DFT results

orthorhombic Cs₃Cu₂I₅ in Pnma
functional: r²SCAN+rVV10 shifted to the HSE06 gap
refractive index along the a axis at 589 nm: 1.92
b-axis refractive index at 589 nm: 1.96
n (E ∥ c, λ = 589 nm): 1.96

LiTlNpCl6 in P-31c
functional: r²SCAN+rVV10 shifted to the HSE06 gap
n_o(589 nm): 1.85
n (E ∥ c, λ = 589 nm): 1.86

orthorhombic Li₂NiCl₅ in Cmcm
functional: r²SCAN+U+rVV10 shifted to the HSE06 gap
refractive index along the a axis at 589 nm: 1.87
b-axis refractive index at 589 nm: 1.91
n (E ∥ c, λ = 589 nm): 2.03

orthorhombic CuInUSe₃ in Cmcm
functional: r²SCAN+rVV10 shifted to the HSE06 gap
refractive index along the a axis at 589 nm: 3.29
b-axis refractive index at 589 nm: 3.13
n (E ∥ c, λ = 589 nm): 2.78